DFT results

[r2SCAN] ruthenium (P6₃/mmc), ordered substitutional alloy with Mn occupying 1/16 of the Ru sites, P-6m2 Ru₁₅Mn cell, zero net charge, [0001] tensile loading, transverse and shear stresses relaxed: length of the most stretched Ru–Ru bond at 0% tensile strain = 2.644 angstrom, length of the most stretched Ru–Ru bond at 1% tensile strain = 2.660 angstrom, length of the most stretched Ru–Ru bond at 2.5% tensile strain = 2.685 angstrom, length of the most stretched Ru–Ru bond at 5% tensile strain = 2.730 angstrom, length of the most stretched Ru–Ru bond at 7.5% tensile strain = 2.794 angstrom, length of the most stretched Ru–Ru bond at 8.8% tensile strain = 2.851 angstrom